Task: estimate the r2SCAN+rVV10 result for the ligand transfer F* + HBr → Br* + HF, which hands Br to a top In atom (originally bonded to 6 F) on InF3(01-12) (simulation cell with a 1.17 nm² cross-section parallel to the surface).
Answer: length of the new Br-In bond in the product 2.69 Å